Simulation summary

At the r²SCAN+rVV10 level, tetragonal La4CoSb2 (space group I4/mmm) shows a quadrupole coupling size (Sb) of 36.0 MHz and a highest NQR line (Sb) of 10.8 MHz.